Calculated properties

r²SCAN+rVV10 gives orthorhombic Cu₃K₃S₂Se [Cmcm, no. 63] a shear modulus of 30 GPa and a Young's modulus of 73 GPa.